DFT results

## Hg2Zn2S3Te [P3m1, No. 156], (11-20)-oriented surface, 8.1 Å thick film
r²SCAN results
VBM depth below vacuum: 5.55 eV

## LiSrAs [Pnma, No. 62], (010)-oriented surface, 6.7 Å thick film
BEEF-vdW results
VBM depth below vacuum: 3.55 eV

## ordered K0.5Na0.5C [Pnma, No. 62], (010)-oriented surface, 10.9 Å thick film
LDA results
VBM depth below vacuum: 4.87 eV

## NaFeF3 [Pnma, No. 62], (100)-oriented surface, 8.5 Å thick film
PBEsol results
VBM depth below vacuum: 3.78 eV

## Pb2CdO2I2, N substitutional on O (N_{O}) in a sheet, on 1 of 10 sublattice sites
r2SCAN+rVV10 results
VBM depth below vacuum: 5.78 eV

## CoSI [C2/m], sheet, 2 layers
HSE06 results
VBM depth below vacuum: 5.65 eV

## Hf3S4Se2, vanadium substitutional on Hf in a sheet, on 1 of 12 sublattice sites
PBEsol results
VBM depth below vacuum: 5.76 eV

## Sn4GeSSe9 [Cm, No. 8], two-dimensional (2D) nanosheet, 2 ML
LDA results
remark: doubtful
VBM depth below vacuum: 6.05 eV

## ThCl4 [I41/a], (110) surface, 9.1 Å film
r²SCAN results
VBM depth below vacuum: 8.65 eV

## HgZn4S4Se [Imm2, No. 44], (100)-oriented surface, 5.8 Å thick film
HSE06 results
VBM depth below vacuum: 6.24 eV

## TiMo2S3Se3 [Cm, No. 8], two-dimensional (2D) nanosheet, 2 ML
r2SCAN+D3(BJ) results
remark: doubtful
VBM depth below vacuum: 5.97 eV

## Ruddlesden-Popper Ba2ZrO4 [I4/mmm, No. 139], (100)-oriented surface, 10.4 Å thick film
PBEsol results
VBM depth below vacuum: 3.83 eV

## Cd2ZnSe3 [Cmc21, No. 36], (110)-oriented surface, 12.3 Å thick film
HSE06 results
VBM depth below vacuum: 6.34 eV

## SrCuTaS4 [P21/m], (110) surface, 9.2 Å film
PBEsol results
VBM depth below vacuum: 5.57 eV

## K2CdSiTe4, thin film exposing the (100) face, approximately 13 Å thick, indexed in the ordered unit cell, with S on the outermost Te sites
rVV10 results
VBM depth below vacuum: 5.21 eV

## MgCdSeTe [Cc, No. 9], (010)-oriented surface, 13.2 Å thick film
r2SCAN+D3(BJ)-ATM results
VBM depth below vacuum: 6.03 eV

## NiO2, S substitutional on O (S_{O}) in a sheet, on 1 of 24 sublattice sites
HSEsol results
remark: doubtful
VBM depth below vacuum: 9.12 eV

## Mg3V2O8 [R-3m, No. 166], (0001)-oriented surface, 4.6 Å thick film
TASK results
VBM depth below vacuum: 3.50 eV

## K2TlPO4 [Imm2], (100) surface, 14.2 Å film
HSE06 results
VBM depth below vacuum: 5.94 eV

## ordered Cd0.5Hg0.5S [R3m, No. 160], (11-20)-oriented surface, 6.2 Å thick film
SCAN results
VBM depth below vacuum: 5.95 eV

## NaCuC2 [P4/mmm, No. 123], (110)-oriented surface, 7.9 Å thick film
HLE17 results
VBM depth below vacuum: 6.26 eV

## alpha-cristobalite SiO2 [P41212], (101) surface, 12.3 Å film
r²SCAN results
VBM depth below vacuum: 8.66 eV
experiment: SiO2 (amorphous): ionisation energy = 9.4 eV

## CaHgBr2 [R-3m, No. 166], (11-20)-oriented surface, 14.5 Å thick film
MS-PBEl results
VBM depth below vacuum: 4.65 eV

## Ge3Si2C [I-4m2, No. 119], (100)-oriented surface, H-terminated 3.7 Å slab
vdW-DF3-opt2 results
VBM depth below vacuum: 4.60 eV

## In2Al3PAs4 [Cm], (010) surface, 4.1 Å film
r²SCAN results
VBM depth below vacuum: 5.78 eV

## ordered AgCl0.5Br0.5 [Fmm2, No. 42], (010)-oriented surface, 11.8 Å thick film
LDA results
VBM depth below vacuum: 6.19 eV

## RbKSe5 [Cm, No. 8], (010)-oriented surface, 12.6 Å thick film
LDA results
remark: doubtful: the cells may differ in a second way, such as a distortion that only some of them made, so their differences needn't come from the stated change
VBM depth below vacuum: 4.34 eV

## Sr2ZnNAs [P21/m], (100) surface, 6.5 Å film
TM results
VBM depth below vacuum: 2.16 eV

## CuGa2AsSe2 [Cmc21, No. 36], (010)-oriented surface, 10.3 Å thick film
vdW-DF results
VBM depth below vacuum: 4.94 eV

## RaMg2S3 [Immm, No. 71], (010)-oriented surface, 10.4 Å thick film
r2SCAN+D4 results
VBM depth below vacuum: 5.03 eV

## Sr4SbBr5 [C2/m, No. 12], (010)-oriented surface, 9.2 Å thick film
HSE06 results
VBM depth below vacuum: 4.14 eV

## Ca2PbSnO6, thin film exposing the (010) face, approximately 12 Å thick, indexed in the ordered unit cell, with S on the outermost O sites
PBEsol results
VBM depth below vacuum: 6.57 eV